Computed values

Compound & System & Functional & Remark & Reaction energy relative to the gas-phase molecule and the pristine glass (negative = exothermic) [eV] \\
\hline
non-crystalline ZnSnO$_3$ & reaction Zn-O + NH3 → Zn-NH2 + H-O of one molecule with one Zn-O bond, at one 1.96 Å bond picked for a low product, with the attacked Zn bonded to 4 O, and the leaving O to 3 Zn and 1 Sn at angles of 98°, 109° and 148° to the bond & r2SCAN on r2SCAN+rVV10 geometries & the same calculation in r2SCAN+rVV10 missed its lab check on reaction energies; a learned potential made the glass; other bonds change too; the search is unsure in glasses with a metal; the attacked bond doesn't fully break; includes a lasting rearrangement of the glass & 0.54 \\